Computed values

r²SCAN on HSE06 geometries predicts that F on O's site next to Mg on Hf's site in monoclinic HfO2 (P21/c) (charge 0, spin 1/2, on the O site with 3 Hf at a mean 2.08 Å, about C1 symmetry, nucleus: O with 1 Mg at 2.17 Å and 2 Hf at 2.17 to 2.23 Å, with the most spin) (remark: this charge is never the stable one; in a test radical the isotropic part was over 25% off the all-electron value) has an isotropic hyperfine interaction with the oxygen-17 nucleus of -89.3 MHz and an A_dip(¹⁷O) (A∥ = A_iso + 2A_dip) of -115 MHz.